* monoclinic Zn₃Se₂S in Cc, monoclinic, S(Zn), Wyckoff position 4a (0.02, 0.42, 0.01): hybrid DFT (HSE06) (+2/+1) level relative to the valence band maximum 0.09 eV, (+2/+1) level's depth below the conduction band minimum 2.58 eV, (+1/0) level relative to the valence band maximum 0.49 eV, (+1/0) level's depth below the conduction band minimum 2.18 eV, (0/−1) level relative to the valence band maximum 1.67 eV, (0/−1) level's depth below the conduction band minimum 1.00 eV
* BaGa2Si2O8 in C2/c, Si vacancy, site 8f at 0.08 0.36 0.52: hybrid DFT (HSE06) (−2/−4) level relative to the valence band maximum 4.55 eV, (−2/−4) level's depth below the conduction band minimum 1.45 eV
* double perovskite Sr₂NdTaO₆, N(O), 4e site (0.37, 0.27, 0.56): r2SCAN with HSE06 band edges (remark: 4f levels left out) (+3/+2) level relative to the valence band maximum 1.14 eV, (+3/+2) level's depth below the conduction band minimum 4.13 eV, (0/−1) level relative to the valence band maximum 2.15 eV, (0/−1) level's depth below the conduction band minimum 3.12 eV
* monoclinic Ba₂Sn₃O₈ in C2/m, monoclinic, Sb(Sn), Wyckoff position 2a (0, 0, 0): hybrid DFT (HSE06) (remark: further charges may be stable) (+1/0) level relative to the valence band maximum 3.81 eV, (+1/0) level's depth below the conduction band minimum 0.05 eV